Calculated properties

At the r2SCAN+rVV10//rev-vdW-DF2 level, CHOH(ad) on a Ru(0001) slab preloaded with 1.9 C5H4Et groups per nm² (in-plane cell area 1.59 nm²) (remark: the same calculation in rev-vdW-DF2 missed its lab check on clean surfaces; an adsorbed state may be short-lived) shows a formation energy relative to CH4(g), H2O(g) and H2(g) of 1.29 eV.